Calculated properties

lutetium vanadate (C2/c), La_Lu, 1/4 substitution by DFT (PBEsol) (remark: doubtful: it relaxed to a cell whose proportions differ from the given one's by over 8%) -> substitution energy E_sub -0.01 eV
ZrHf2S4Se2 (P3m1), Sb_Se (next to 3 Hf), 1/8 substitution by BEEF-vdW (remark: doubtful: it includes the strain energy of another functional's geometry) -> substitution energy E_sub 2.43 eV